Computed values

Task: estimate the rev-vdW-DF2 result for CH3CNCH3* -> CH3NCCH2* + H* on RhSi(011) with the MnP structure, Si-terminated, in the b < a < c setting (remark: not checked against measurements).
Answer: ΔE_r (each adsorbed species calculated separately) 0.39 eV

Task: estimate the RPBE on rescaled r2SCAN geometries result for a free-standing 1.04 nm thick (100) film of rhodium aluminide [#221] (7 atomic layers, symmetric Al termination) (remark: this method missed its lab check on elements' work functions; the relaxation wasn't fully converged).
Answer: Φ 3.84 eV

Q: What does non-spin-polarized r2SCAN+rVV10//rev-vdW-DF2 in VASP give for the reaction MoO(NH3)* → MoO(NH2)* + H* on β-Mo2N(001) (remark: the same calculation in rev-vdW-DF2 missed its lab check; these minima needn't be the lowest)?
A: The forward activation energy from the local minimum immediately preceding the transition state is 0.308 eV and the E_a,rev from the local minimum directly following the TS is 1.707 eV.

Q: What does HSE give for Si on N's site next to a vacancy of N in beta-Si3N4 [P63/m] (in its lowest form at each charge) (remark: not checked against measurements)?
A: The relaxation volume at charge +1, Fermi level at the top of the valence band is 10.3 Å³ and the relaxation volume for q = +1, E_F at the CBM is 12.5 Å³.

Q: What does PBEsol ΔSCF on r2SCAN+rVV10 geometries give for a surface Ru atom (bonded to 6 Al and 4 Ru, and to Si and Cl of the adsorbate; 0.2 Å above the adsorbate-free surface's top heavy atom; one of 2 alike) beside reacted SiMeCl3 (split into CH3Si (on Al and Ru) and 3 × Cl (on Al and Ru)) on bare RuAl(110) (coverage 1.00 per nm²) (remark: its lab check passed, but had no case like this; other products may be lower)?
A: The binding energy offset of the ruthenium 3d5/2 photoemission peak from the substrate's own peak is 0.41 eV.

Q: What does r2SCAN ΔSCF on r2SCAN+rVV10 geometries give for an F atom (in a molecule with no bond to the surface; bonded to Cl; 2.0 Å above the adsorbate-free surface's top heavy atom) of intact adsorbed ClF3 on bare amorphous InGaZnO4 (coverage 0.86 per nm²) (remark: its lab check passed, but had no case like this; one small patch, and a learned potential made the glass; partly dissociated, with a bond stretched by over 18%; at best metastable, as a reacted form is lower; less sure, as electrons probably drifted into a level that the hole pulls down; a charge-transfer final state, so the main line may lie higher)?
A: The F 1s XPS peak position on a binding-energy scale zeroed at the adsorbate-free surface's vacuum level and calibrated with one measured line is 690.69 eV.

Task: estimate the RPBE//r2SCAN+rVV10 result for the reaction H2O(g) → OH* + H* (dissociative adsorption) at the two atoms of the upper terrace's last dimer (bare Si and bare Si) on clean stepped Si(001)-2×1 with rebonded SB steps (surface cell area 4.73 nm²) (remark: r2SCAN+rVV10 missed its lab check on barriers; the steps were kept buckled, though a level form with spins is lower in some methods).
Answer: energy barrier measured from the adsorbed state 0.45 eV, transition-state energy relative to the separated reactants -0.02 eV and reverse barrier height E_b,rev 2.04 eV

Q: What does PBEsol ΔSCF on r2SCAN+rVV10 geometries give for a C atom (in C2H6N; bonded to 3 H and N; one of 2 alike) of the adsorbed product of the step Ta(NMe2)5 → Ta(NMe2)4* + NMe2* on bare Mo(110) (coverage 0.89 per nm²) (remark: not checked against measurements; the product may have lower forms)?
A: The C 1s BE shift (adsorbate-free surface WF added, ref. C bonded to 3 H and N in PDMAT gas) is -0.33 eV.

Task: estimate the r²SCAN result for Ag in the Σ5 (001) twist grain boundary of FCC Cu (most stable site, solute coverage of 1 atom per 0.64 nm²).
Answer: solute-to-nearest-Cu distance for the Ag solute 2.65 angstrom, q_Bader of the Ag solute -0.12 e and site volume of the Ag solute from Voronoi tessellation 13.9 Å³

Task: estimate the HSE result for F on O's site next to a vacancy of Zn in wurtzite ZnO [P63mc] (charge +1, spin 1, about Cs symmetry, nucleus: O with 3 Zn at 1.90 Å, 3.43 Å from the atom with the most spin).
Answer: ¹⁷O isotropic hyperfine coupling constant -5.59 MHz, anisotropic ¹⁷O hyperfine coupling constant b (A∥ = a + 2b) -4.47 MHz, oxygen-17 quadrupole coupling constant (QCC) 2.39 MHz, quadrupole asymmetry parameter 0.03, Voronoi atomic spin population ρ 0.060 electrons and integrated s spin density inside the atomic PAW sphere 0.002 electrons

Task: estimate the r2SCAN-D4//ωB97X-D3(BJ) result for the gas-phase reaction WCl5 + Si(CH3)(OSiH3)3 → W(CH3)Cl4 + SiCl(OSiH3)3 (second reactant: a molecular model of a methyl; surface modeled: a low-k organosilicate) (remark: not checked against measurements; strong spin-orbit coupling is left out).
Answer: enthalpy of the doublet transition state relative to the separated reactants at 298 K 150.8 kJ/mol

Q: What does ωB97M-V//ωB97X-D3(BJ) give for gaseous HfCp(OMe)2⁺ (cation of: (cyclopentadienyl)dimethoxohafnium)?
A: The spin multiplicity of the ground state is 1.

Q: What does r2SCAN ΔSCF give for a Zn atom (neighbours O at 1.99, 2.01, 2.07, 2.13 and 2.14 Å; nearest metal Ga at 2.88 Å) in a-InGaZnO (In:Ga:Zn = 2:2:1) (non-defective cell, melt-quench realization 5) (remark: not checked against measurements; a learned potential made the glass)?
A: The Zn 2p XPS binding energy shift vs. the mean over Zn atoms in the defect-free film is 0.27 eV.

Task: estimate the LAK on r2SCAN geometries result for ZnO (space group P63mc) doped with 1.2×10²¹ cm⁻³ Zr (2.78% of the Zn sublattice) (periodic dopants in charge state q = 0, undoped lattice parameters from r2SCAN, w/o SOC) (remark: the same calculation in HSE06 missed its lab check).
Answer: optical band gap widening of the undoped host with the same number of electrons in the rigid-band model 1.856 eV, optical effective mass for the same electron doping modeled by a rigid Fermi-level shift in the undoped host 0.561 m_0 and ħω_p (unscreened, undoped host in the RBA, equal electron density) 2.40 eV

Task: estimate the RPBE + defect scattering theory result for a silicon interstitial in pentatungsten trisilicide [#140] (remark: not checked against measurements; spin-orbit coupling would change it; another form has nearly the same energy).
Answer: direction-averaged residual resistivity per atomic percent in the dilute limit 92.3 μΩ cm per at.%

Q: What does r2SCAN+rVV10 give for ClF3 on a clean germanium (100) surface, p(2×2) reconstruction with asymmetric (buckled) dimers (coverage 0.78 per nm², reacted: split into Cl (on Ge) and 3 × F (on Ge), 3 Cl-F bonds opened)?
A: The nonlocal dispersion contribution to the adsorption energy is -0.15 eV.